DFT results

BiSc2AlN4 (Pmmm, no. 47); SevenNet-0 (machine-learned potential); arithmetic mean of the Voigt and Reuss shear moduli: 105.2 GPa; isotropic Young's modulus in the Voigt–Reuss–Hill (VRH) scheme: 271.6 GPa; Poisson's ratio (Hill): 0.291; v_L (polycrystal): 7.343 km/s; transverse wave speed c_T in a polycrystalline solid: 3.990 km/s; θ_D from elastic constants: 578.9 K
SnHfSi2O8 (Cmmm, no. 65); LMBJ; harmonic mean of the directional hole effective masses: 1.843 m_e
BaMg2O3 (Immm), -2.25% biaxial strain in the (010) plane; HSE06+BSE; E_b (lowest direct exciton): 0.571 eV; n_BSE(589 nm): 2.012
Ag4Pb2S2Te3Se (P1), on the lattice of Ag4Sn2S2Te3Se; DFT (PBEsol); mean density of states in a window of roughly ±0.4 eV centred on E_F: 0.568 states/eV per atom